Computed values

compound & space group & theory & remark & energy of mixing from BaCdAu2Ag and BaCdAu2Zn in the I-4m2 structure [meV/atom] \\
\hline
Ba2Cd2Au4ZnAg & C222 & DFT-r2SCAN & doubtful & -13.36 \\